Simulation summary

[vdW-DF3-opt2] CuAgBi (P6_3mc, no. 186): cell volume per atom = 21.0 Å3/atom
[r²SCAN-L] Co3GaAl2 (P4/mmm, no. 123): cell volume per atom = 11.4 Å3/atom